With r2SCAN with semicore states, we obtain for a Ga atom (bonded to 5 O at 1.88 to 2.05 Å) (the lower in coupling of 2 such) in amorphous Ga2O3 (defect-free, quenched sample 3) (remark: such values missed their lab check; a learned potential made the glass) a ⁷¹Ga QCC (C_Q) of -14.6 MHz. Calculations on a Ga atom (bonded to 4 O; 3.49 Å from the defect) at an O vacancy (charge 0; the missing O was bonded to 2 In, 1 Ga and 1 Zn; nearest metals Zn at 1.8 Å, In at 1.9 Å, In at 2.7 Å, Ga at 3.3 Å and Ga at 3.5 Å) in amorphous InGaZnO4 (cooled at 270 K/ps) with HSE06 on r2SCAN geometries (remark: such values missed their lab check; a learned potential made the glass; includes a lasting rearrangement of the glass) yield a ⁷¹Ga QCC (C_Q) of 22.4 MHz. With LAK on r2SCAN geometries, we obtain for a Ga atom (bonded to 4 O; 3.95 Å from the defect) at interstitial H (charge +1; as a hydroxyl; nearest metals Ga at 2.4 Å, Zn at 2.5 Å, Ga at 2.9 Å, In at 3.0 Å and In at 3.0 Å) in a-In–Ga–Zn–O with cation ratio In:Ga:Zn = 1:3:2 (remark: such values missed their lab check; a learned potential made the glass) a ⁷¹Ga QCC (C_Q) of 17.9 MHz.